Calculated properties

At the PBEsol level, In$_{2}$Al$_{3}$As$_{5}$ [I$\bar{4}$m2] (remark: doubtful) shows a static relative permittivity of 14.
According to r2SCAN, PbCO$_{2}$Cl [C2/m] ((010) in-plane biaxial strain of +2%) (remark: doubtful: two programs disagree under PBEsol) has a static relative permittivity of 27.
At the r2SCAN level, CaAl$_{2}$Te$_{4}$ [P4/nbm] ((001) in-plane biaxial strain of -0.5%) shows a static relative permittivity of 13.
According to r2SCAN, LiAgSe [Pmn21] (remark: doubtful) has a static relative permittivity of 12.